crystal; symmetry; case; theory; remark; result
LiYAlSi2; Imm2; (100)-oriented surface, slab thickness = 8.1 Å; PBE; doubtful; density of states within about 0.2 eV of the Fermi energy 0.310 states/eV per atom
Co2Ni2Cu; R-3m; (10-11)-oriented surface, slab thickness = 8.5 Å; r2SCAN+rVV10; -; "density of states within about 0.2 eV of the Fermi energy 0.837 states/eV per atom; spin polarization P close to the Fermi level -64.29 %; largest atomic spin magnetic moment 2.049 μB"